First-principles data

* AlRu [#221], tensile axis ∥ [211], all other σ_ij = 0: r2SCAN meta-GGA (remark: run without spin, though a magnetic state lies lower at the highest stress; past the first instability in r2SCAN) transverse strain (along [01-1], at 15% tensile strain) -4.8 %, transverse strain (along [01-1], at 17.5% tensile strain) -5.8 %, transverse strain (along [01-1], at 20% tensile strain) -6.7 %, transverse strain (along [01-1], at 22.5% tensile strain) -7.7 %, transverse strain (along [01-1], at 25% tensile strain) -8.8 %, transverse strain (along [01-1], at 27.5% tensile strain) -10.1 %
* gas-phase reaction GaMeCl2 → GaCl2 + Me: ωB97M(2)//PBE0-D3(BJ) (remark: not checked against measurements) bond dissociation enthalpy at 298 K 321.2 kJ/mol
* antipolar orthorhombic (Pbca) Hf0.5Zr0.5O2 with Sc on 6.25% of the cation sites and Ta on 6.25% of the cation sites, stress-free, one quasi-random Hf14Zr14Sc2Ta2O64 cell: HSE06 on r2SCAN+rVV10 geometries (remark: not checked against measurements) computed band gap (counting any defect levels) 5.33 eV
* amorphous SiO2 with 4.1 OH per nm², reaction O-H* + Zr(NMe2)4 → O-Zr(NMe2)3* + HNMe2 (Zr(NMe2)4 = tetrakis(dimethylamido)zirconium) at a full inhibitor layer of bis(dimethylamino)dimethylsilane (bound by SiMe2(NMe2)2 + H* → SiC4H12N* + C2H7N; 2.1 per nm²), less one molecule per cell,, 1.45 nm² cell, gas at 10 Pa: transition-state theory on r2SCAN+rVV10 (remark: not checked against measurements; an upper limit; one patch of a glass that a learned potential made; the reference layer relaxed to a lower form; the slab has a lower form; with estimated vibrations) log10 of the net rate per site in s⁻¹, ignoring competing reactions (150 °C) 4.2, log10 of the net rate per site in s⁻¹, ignoring competing reactions (250 °C) 4.1, log10 of the net rate per site in s⁻¹, ignoring competing reactions (350 °C) 4.1
* amorphous In-Ga-Zn-O (In:Ga:Zn = 3:2:1), O atom (of a hydroxyl; neighbours In at 2.10 Å (which has 5 O), Zn at 2.17 Å (5 O), In at 2.41 Å (4 O); H at 0.979 Å; 0.98 Å from the defect) at interstitial H (charge -1; as a hydroxyl; nearest metals Zn at 2.3 Å, In at 2.5 Å, Ga at 2.6 Å, In at 2.8 Å and In at 3.4 Å): r2SCAN ΔSCF (remark: a learned potential made the glass; it may ionize in a larger cell; metals trap two of the electrons, and in HSE06 such forms are almost never as stable as charge +1; without the cell's charged background, about 0.2 eV higher per unit of positive charge) core-level O 1s binding-energy shift (relative to its element's mean in the defect-free film) 1.11 eV
* a-HfO2 slab with 6.7 surface OH per nm², reaction OH* + SiMe3(NHSiMe3) → hmds* + H2O (SiMe3(NHSiMe3) = hexamethyldisilazane), supercell area 1.19 nm², p_gas = 10 Pa: transition-state theory on HSE06-D3(BJ)//r2SCAN+rVV10 (remark: r2SCAN+rVV10 missed its lab check on sticking probabilities; one patch of a glass that a learned potential made; with estimated vibrations) log10 of the net rate per site in s⁻¹, ignoring competing reactions (150 °C) -7.7, log10 of the net rate per site in s⁻¹, ignoring competing reactions (250 °C) -6.3, log10 of the net rate per site in s⁻¹, ignoring competing reactions (350 °C) -5.5, log10 of the net rate per site in s⁻¹, ignoring competing reactions (450 °C) -5.0
* (210)-oriented TiSi surface [#62], outer planes as cut: Ti2/Ti2/Si2/Si2 at depths of 0.0/0.5/0.6/2.3 Å, axes: 6.5 × 3.6 × 5.0 Å: RPBE//rev-vdW-DF2 (remark: not checked against measurements) work function 3.33 eV
* Cl atom elimination from VCl2 upon gas-phase electron capture to leave the VCl⁻ anion: CCSD(T)//ωB97X-D3(BJ) (remark: not checked against measurements) thermochemical threshold energy at 0 K 3.69 eV
* non-crystalline Ga-Zn oxide of metal composition Ga:Zn = 2:1, O atom (bonded to 2 Ga and 1 Zn; 3.52 Å from the defect) at an O vacancy (charge 0; the missing O was bonded to 3 Ga; nearest metals Ga at 1.4 Å, Ga at 1.6 Å, Ga at 2.3 Å, Zn at 3.2 Å and Ga at 3.3 Å): LAK on r2SCAN geometries (remark: such values missed their lab check; a learned potential made the glass) quadrupole coupling C_Q of ¹⁷O 5.83 MHz
* MoF6 on β-Si3N4(0001) with surface coverages of 6.0 OH/nm² and 6.0 NH/nm², molecular adsorption, coverage 0.67 nm⁻²: r2SCAN+rVV10 (remark: the surface is metastable, as it has a lower form; a bond of the surface opens) deformation energy of the surface 1.89 eV, deformation energy of the adsorbate 2.62 eV, interaction energy of the deformed adsorbate and surface -5.15 eV, nonlocal dispersion term of the adsorption energy -0.37 eV
* gas-phase reaction Al(CH3CH(CH2)CH3)2(hfac) → Al(CF2C(O)CHC(CF3)O)(CH3CH(CH2)CH3) + CH3CH(CH2F)CH3, hfac: hexafluoroacetylacetonate: ωB97M-V//PBE0-D3(BJ) (remark: not checked against measurements) reaction enthalpy at 298 K 112.1 kJ/mol
* Σ3 asymmetric tilt grain boundary in face-centred cubic silver that joins an (441) plane to an (225) plane about the [1-10] tilt axis: r2SCAN meta-GGA shortest Ag-Ag distance 2.79 Å